{"compound": "GeScBiS2Te2", "space_group": "Pmm2", "system": "2 + 2 superlattice", "method": "r2SCAN", "Bi–neighbour distance averaged over the 6 closest atoms [angstrom]": 2.980}